ωB97M-V//r²SCAN+rVV10 gives Cl2 adsorbed on bare bixbyite In2O3(111) (coverage 0.56 per nm², intact) (remark: not checked against measurements; at best metastable, as a reacted form is lower in r2SCAN+rVV10) a ΔE_ads (negative means binding) of -0.47 eV.

rev-vdW-DF2 gives NH3 adsorbed on Al/Cu-terminated θ-CuAl2 (101) slab (remark: this method missed its lab check) a binding energy to the surface (negative if bound) of -0.86 eV.

r²SCAN+rVV10 gives CoCp(CO)2 adsorbed on Ge(100)-(2×1), with one OH and one H on each dimer, and every OH on the same side of the row (coverage 0.78 per nm², intact) (remark: not checked against measurements; at best metastable, as a reacted form is lower in r2SCAN+rVV10) a ΔE_ads (negative means binding) of -0.65 eV.

RPBE//rev-vdW-DF2 predicts that cyclo-CH2CH2CH2CHCH_ads at the Rh(100) surface (remark: the same calculation in rev-vdW-DF2 missed its lab check) has a binding energy to the surface (negative if bound) of -0.25 eV and a ΔEf [CH4(g)/H2(g) reference] of 5.12 eV.

r²SCAN+rVV10 predicts that NH2 on 1 ML F-capped Si(111) (one F atop each top Si) (non-dissociative adsorption, θ = 0.87 nm⁻²) (remark: not checked against measurements; an idealized termination) has a ΔE_ads (negative means binding) of -1.87 eV.

optB88-vdW//rev-vdW-DF2 gives Ru(CH2CHCHCH2)(PhEt) adsorbed on Ru(0001) precovered with 5.0 O per nm² (1.59 nm² cell, PhEt: ethylbenzene) (remark: the same calculation in rev-vdW-DF2 missed its lab check on clean surfaces; a pose with a barely broken bond is lower; an adsorbed state may be short-lived) a binding energy to the surface (negative if bound) of -2.54 eV.

RPBE-D3//r²SCAN+rVV10 predicts that BCl3 adsorbed on hydroxylated α-Al2O3(1-102), with 4.1 terminal OH and 4.1 bridging OH per nm² (coverage 0.82 per nm², intact) (remark: not checked against measurements) has a ΔE_ads (negative means binding) of -1.52 eV.

rev-vdW-DF2 gives SiH2I2* on Si-terminated C54-TiSi2(111) with 4.4 preadsorbed CH3CH(CH3)O* per nm² (lateral cell area: 1.36 nm²) (remark: this method missed its lab check on clean surfaces; the surface itself rearranges; the layer rearranges into a lower form than its reference; an adsorbed state may be short-lived; the search may have missed a lower arrangement of the layer) a binding energy to the surface (negative if bound) of -0.34 eV.

optB88-vdW//rev-vdW-DF2 predicts that Si2Cl6* on Si-terminated tetragonal MoSi2(112) with F* preadsorbed at 12.1 nm⁻² (lateral cell area: 1.24 nm²) (remark: the same calculation in rev-vdW-DF2 missed its lab check on clean surfaces; the surface itself rearranges; may include a further rebuilding of the surface) has a binding energy to the surface (negative if bound) of -0.82 eV and an adsorption energy penalty vs. the clean surface (positive = weaker binding) of -0.09 eV.

optB88-vdW//rev-vdW-DF2 gives the AlH(CH3)2 adsorbate on the aluminum-terminated (110) face of Al3Ti already covered by 17.1 additional aluminum atoms per square nanometer (lateral cell area: 1.4 nm²) (remark: the same calculation in rev-vdW-DF2 missed its lab check on clean surfaces) a binding energy to the surface (negative if bound) of -1.24 eV.

rev-vdW-DF2//r²SCAN+rVV10 gives SiHCl3 adsorbate on the clean (110) face of rutile-structured TiO2 (non-dissociative adsorption, θ = 0.87 nm⁻²) (remark: not checked against measurements; depends on the slab's thickness; at best metastable, as a reacted form is lower in r2SCAN+rVV10) a ΔE_ads (negative means binding) of -0.67 eV.

RPBE//rev-vdW-DF2 predicts that Ir(100) with adsorbed SiF2 (remark: the same calculation in rev-vdW-DF2 missed its lab check) has a binding energy to the surface (negative if bound) of -2.86 eV and a ΔE_form with HF, SiH4 and H2 gases as the energy reference of -3.75 eV.

rev-vdW-DF2 gives SiH3N(CH3)2 adsorbed on Si-terminated TaSi2(10-12) precovered with 7.9 CH3 per nm² (1.53 nm² cell) (remark: this method missed its lab check on clean surfaces; the surface itself rearranges; an adsorbed state may be short-lived; it may split as it lands; the layer has a lower arrangement that the search missed) a binding energy to the surface (negative if bound) of -0.48 eV.

optB88-vdW//rev-vdW-DF2 predicts that Al(CH3CH(CH2)CH3)F2 adsorbate on Ni2Al3(10-11) with Al termination (remark: the same calculation in rev-vdW-DF2 missed its lab check) has a binding energy to the surface (negative if bound) of -2.59 eV and a formation energy ΔEf with respect to solid aluminum and gaseous CH4, HF and H2 of -3.00 eV.

rev-vdW-DF2//r²SCAN+rVV10 predicts that AlEt3 adsorbed on hydroxylated β-Ga2O3(010), with 5.8 terminal OH and 5.8 bridging OH per nm² (coverage 0.73 per nm², intact) (remark: not checked against measurements; counts from the monomer, though the vapour can be largely dimers) has a ΔE_ads (negative means binding) of -1.53 eV.

optB88-vdW//rev-vdW-DF2 predicts that HCl on Si-terminated Mo3Si(110) with 11.8 N atoms per nm² preadsorbed (lateral cell area: 1.35 nm²) (remark: the same calculation in rev-vdW-DF2 missed its lab check on clean surfaces; the surface itself rearranges; the layer rearranges into a lower form than its reference; an adsorbed state may be short-lived; may include a further rebuilding of the surface) has a binding energy to the surface (negative if bound) of -0.27 eV and an adsorption energy penalty vs. the clean surface (positive = weaker binding) of 0.03 eV.